Simulation summary

crystal & case & functional & remark & result \\
\hline
AbA BcB CbC polytype of 3-layer WS2 & site order: bottom to top, uppercase = anion & rev-vdW-DF2 & not checked against measurements & lattice constant (fixed at the monolayer value) 3.170 Å; interlayer binding energy E_b per interface 22.61 meV/Å²; electrostatic potential jump from the vacuum below to the vacuum above -61.1 mV; out-of-plane dipole moment per unit area P_2D (positive upward) -0.541 pC/m \\
stack of α-In2Se3 (fourfold side down), α-In2Se3 (fourfold side up) and α-In2Se3 (fourfold side down) (bottom to top) in AbBcA BcAaB AbBcA stacking & site order: bottom to top, uppercase = anion & optB86b-vdW & not checked against measurements & lattice constant (fixed at the monolayer value) 4.047 Å; interlayer binding energy E_b per interface 19.60 meV/Å²; electrostatic potential jump from the vacuum below to the vacuum above -1177.4 mV; out-of-plane dipole moment per unit area P_2D (positive upward) -10.425 pC/m \\
5-layer stack of MoS2 in AbA BcB CbC AcA CbC stacking & site order: bottom to top, uppercase = anion & rev-vdW-DF2 & not checked against measurements & lattice constant (fixed at the monolayer value) 3.163 Å; interlayer binding energy E_b per interface 22.69 meV/Å²; electrostatic potential jump from the vacuum below to the vacuum above -62.9 mV; out-of-plane dipole moment per unit area P_2D (positive upward) -0.557 pC/m \\
antiparallel bilayer of H-MoTe2 sliding from AbA BaB to AbA CbC stacking & site order: bottom to top, uppercase = anion & LDA & not checked against measurements & lattice constant (fixed at the monolayer value) 3.465 Å; activation energy for sliding away from AbA BaB stacking 63.35 meV per unit cell; barrier height per area ΔE/A for sliding out of AbA BaB stacking 6.094 meV/Å²; sliding barrier ΔE from the AbA CbC state 1.66 meV per unit cell; maximum interlayer shear stress for sliding out of AbA BaB stacking 1105 MPa \\
a parallel bilayer of boron phosphide on WS2 sliding from AbA Bc to AbA Ca stacking & sites lettered from the bottom, anions in capitals, strained to a common lattice & rev-vdW-DF2 & not checked against measurements & a 3.190 Å \\
a stack of MoS2, WS2 and WS2 (bottom to top) in AbA CaC AcA stacking & sites lettered from the bottom, anions in capitals, strained to a common lattice & rev-vdW-DF2 & not checked against measurements & a 3.168 Å; interlayer binding energy E_b per interface 22.65 meV/Å²; electrostatic potential jump from the vacuum below to the vacuum above 98.5 mV; out-of-plane dipole moment per unit area P_2D (positive upward) 0.872 pC/m \\
3-layer stack of GaSe in AbbA CaaC AbbA stacking & site order: bottom to top, uppercase = anion & r2SCAN+rVV10 & - & lattice constant (fixed at the monolayer value) 3.751 Å \\
AbA BcB AbA BcB AbA polytype of 5-layer MoSe2 & site order: bottom to top, uppercase = anion & LDA & not checked against measurements & lattice constant (fixed at the monolayer value) 3.244 Å; electrostatic potential jump from the vacuum below to the vacuum above 0.0 mV; out-of-plane dipole moment per unit area P_2D (positive upward) 0.000 pC/m \\